Task: estimate the rev-vdW-DF2 result for the elementary step CH2NH* + * → CH2* + NH* on Si-terminated TaSi2(10-12) (remark: the surface itself rearranges).
Answer: r(C···N) of the scissile bond in the transition structure 1.99 Å, ν_imag of the transition state (magnitude, slab frozen) 496 cm^-1, net Bader charge on the adsorbate in the activated complex -1.43 e and ZPE correction to E_a,fwd -0.11 eV

Q: What does DFT-r2SCAN give for Te on Si's site next to interstitial O in diamond cubic Si [Fd-3m] (charge 0, Cs symmetry, atom: the defect's O, with 2 Si as neighbours) (remark: a nearby empty level may soften the modes too much)?
A: The largest eigenvalue of the on-site force-constant matrix (all other atoms held fixed) is 60.2 eV/Å², the on-site force constant along the intermediate principal axis (all other atoms fixed) is 3.12 eV/Å² and the smallest eigenvalue of the on-site force-constant matrix with all other atoms held fixed is 1.26 eV/Å².

Task: estimate the harmonic transition-state theory on r2SCAN+rVV10//rev-vdW-DF2 result for Al(CH3)BrCl* → AlBrCl* + CH3* on Al/Sc-terminated Al3Sc(111) (remark: the same calculation in rev-vdW-DF2 missed its lab check on barriers).
Answer: log10 k_fwd (s⁻¹) at 200 °C 3.4, log10 k_fwd (s⁻¹) at 300 °C 5.0, log10 k_fwd (s⁻¹) at 400 °C 6.0, 300 °C reverse rate constant per site at unit coverages, log10(k/s⁻¹) 7.8 and base-10 logarithm of the reactive sticking coefficient at 300 °C 0.0

Task: estimate the harmonic transition-state theory on optB88-vdW//rev-vdW-DF2 result for the reaction SiH3Cl* → SiH2Cl* + H* on Si-terminated tetragonal MoSi2(112) precovered with 12.1 O per nm² (1.24 nm² cell) (remark: the same calculation in rev-vdW-DF2 missed its lab check on clean surfaces' barriers; the surface itself rearranges; the layer has a lower arrangement that the search missed; may include a further rebuilding of the surface).
Answer: log10 k_fwd (s⁻¹) at 200 °C -1.5, log10 k_fwd (s⁻¹) at 300 °C 0.9, log10 k_fwd (s⁻¹) at 400 °C 2.7 and 300 °C reverse rate constant per site at unit coverages, log10(k/s⁻¹) 1.1

Task: estimate the DFT-HSE06 result for a Si dangling bond (backed by two Si and one Ge) near the interface of HfO2/SiO2 on Si0.75Ge0.25(001) strained to Si (0.4 Å into the Si0.75Ge0.25 from interface 1, the upper (001) face of Si0.75Ge0.25 against SiO2, total charge 0, reaction: Si-H → bare Si + H in a nearby bond) (remark: one path at one site in one model; the products have a lower arrangement; this method missed its lab check).
Answer: activation energy for the reverse reaction, E_a,r 0.64 eV and E_FS − E_IS 1.90 eV

Q: What does r2SCAN+rVV10 on rescaled r2SCAN geometries give for the bound Cl–vacancy pair, with the vacancy on the Al site, in AuAl2 (purple plague) [Fm-3m] (remark: not checked against measurements)?
A: The log₁₀ c_v for 50% Cl trapping at 100 °C (c_v in vacancies per host atom) is -31.3, the log₁₀ c_v for 50% Cl trapping at 400 °C (c_v in vacancies per host atom) is -17.1 and the log₁₀ c_v for 50% Cl trapping at 800 °C (c_v in vacancies per host atom) is -10.6.

Q: What does optB88-vdW//rev-vdW-DF2 give for atomic hydrogen adsorbed on molybdenum (110) with (CH3)3CN preadsorbed at 1.7 per nm² (simulation cell of 1.75 nm² in the surface plane) (remark: the same calculation in rev-vdW-DF2 missed its lab check on clean surfaces; the clean surface's cell may differ in width)?
A: The ΔE_ads relative to the clean surface (positive = weaker adsorption) is -0.06 eV.

Task: estimate the r2SCAN on r2SCAN+rVV10 geometries result for an O atom (in C2H4O; bonded to C, and to Si of the surface) of reacted MeCHO (inserted into a surface Si-N bond) on amorphous Si3N4 surface with 4.3 NH2 and 4.3 NH groups per nm² (surface coverage 0.86 nm⁻²) (remark: one small patch, and a learned potential made the glass; the surface is metastable, as it has a lower form; other products may be lower).
Answer: ground-state partial charge on O from Bader analysis -1.41 e, q_Bader(O) with the core hole (hole charge included) -0.81 e and change in adsorbate Bader electron population from the ground state to the core-hole state (overestimates electron transfer) 0.33